| compound | case | theory | remark | ²⁵Mg isotropic hyperfine coupling constant [MHz] | ²⁵Mg axial hyperfine parameter b (A∥ = a + 2b) [MHz] |
|---|---|---|---|---|---|
| MgO | magnesium-site silver (Ag_Mg), charge 0, spin 1/2, about D4h symmetry, nucleus: Mg with 6 O at 2.09 to 2.13 Å, 2.99 Å from the atom with the most spin, mean of 8 alike | hybrid DFT (HSE06) | the isotropic part lacks core polarization | 0.61 | -0.10 |